First-principles data

## CaAl2ThO6 (Pmn21)
DFT-r2SCAN results
electronic part of the relative permittivity at the r²SCAN level: 4.05

## BeB2O4 (R-3)
DFT-r2SCAN results
mass density: 3.16 g/cm3
energy above the convex hull of competing phases: -25 meV atom⁻¹
cohesive energy per atom: 6.64 eV per atom